Computed values

Formula; Space group; Case; Method; Remark; Energy of substitution [eV]
orthorhombic rubidium iron sulfide RbFeS₂; Immm, #71; Ni(Fe), 1/8 substitution; PET-OMat-S (machine-learned potential); -; 0.3
Ca2NiWO6; P21/c; Mn substituting for Ni, 1 in 4; LDA; doubtful: it includes the strain energy of another functional's geometry; -1.2
tetragonal BaTiO3; P4mm; Ca substituting for Ba, 1 in 8; r2SCAN+rVV10; doubtful: it includes the strain energy of another functional's geometry; 0.4
tetragonal iron platinum palladium silicide Fe₂PtPdSi₂; P4mm, #99; Zn(Fe), 1/8 substitution; AM05; doubtful: it includes the strain energy of another functional's geometry; 0.9
tetragonal calcium palladium nickel arsenide Ca₂PdNi₃As₄; P4̄m2, #115; Au(Pd), 1/4 substitution; HSE06; -; 0.9
Cu2ZnSnS4; I-4; Hf substituting for Cu (site 1 of 2), 1 in 8; PET-OMAD-S (machine-learned potential); -; -0.1
orthorhombic Sn₃Ge₃Si₂; Pmm2, #25; As(Si) (next to 2 Ge and 2 Sn), 1/8 substitution; r2SCAN+rVV10; doubtful; 0.1
tetragonal intermetallic TaW₆Mo; P4/mmm, #123; Nb(Ta), 1/4 substitution; r2SCAN; -; 0.1